rhombohedral ZrBa4Se6 (R-3c, no. 167) by r2SCAN+rVV10 => 5p-projected electron count per Ba site in the occupied bands 6.0, occupied Ba 5p band center relative to the valence band maximum -12.37 eV, 4d-projected electron count per Zr site in the occupied bands 2.7, 4p-projected electron count per Se site in the occupied bands 5.2, occupied Se 4p band center relative to the valence band maximum -1.58 eV